DFT results

Formula  Space group  Method  Bulk elastic modulus [GPa]  experiment
ErHg2In  No. 225  DFT (LDA)  83  -
CuPt2TiO7  No. 2  r2SCAN+U  184  -
Fe3Se  Pmmn  DFT (r2SCAN)  43  -
CaMg2(CO3)3  Cc  DFT (r2SCAN)  79  -
Rb3AsTe3  C2/c  r2SCAN+rVV10  14  -
CsBaHfNbO6  No. 216  DFT (r2SCAN)  165  -
RuS  P63/mmc  DFT (r2SCAN)  199  -
Mn2Ge  P4/nmm  DFT (r2SCAN)  100  -
Mg2TiCl6  No. 58  r2SCAN+U+rVV10  43  -
LuHf7Os8  No. 221  DFT (r2SCAN)  226  -
Mg2TeS  R3m  r2SCAN+rVV10  47  -
Hg3As4O8  No. 14  r2SCAN+rVV10  16  -
PbPtO2  No. 49  r2SCAN+rVV10  109  -
Ca3GeSe4  No. 166  r2SCAN+rVV10  56  -
PbIn2S4  No. 62  r2SCAN+rVV10  69  -
YCu2ScTe4  No. 10  r2SCAN+rVV10  50  -
Li2Te  No. 194  r2SCAN+D4  27  -
Ba6Gd2Te3O18  No. 139  DFT (r2SCAN)  109  -
MnAu3  No. 221  DFT (r2SCAN)  137  -
WCo2  No. 139  DFT (r2SCAN)  255  -
MgRhBi  No. 14  r2SCAN+rVV10  88  -
BiNb3SbTe5  No. 42  r2SCAN+rVV10  100  -
As2Se3  No. 166  r2SCAN+D4  38  As2Se3 (amorphous): bulk modulus 14.038 GPa (298 K, isothermal, ultrasonic interferometry)
Ti2Nb3Co4CuGe5  No. 160  DFT (r2SCAN)  175  -
Hf3Zr2C2  No. 156  DFT-PBEsol  138  -
CdBe3Te4  No. 121  DFT (r2SCAN)  54  -
YIn4GaN6  No. 26  DFT (r2SCAN)  141  -
HfTiMoC3  No. 166  DFT (r2SCAN)  283  -
InSb2S4I  No. 12  r2SCAN+rVV10  33  -
Fe2NiPd  No. 123  DFT (r2SCAN)  184  -
Sc4Hf2TaWOs8  No. 123  DFT (r2SCAN)  235  -
cubic AlAs  -  r2SCAN+rVV10  77  bulk modulus 77 GPa (zincblende)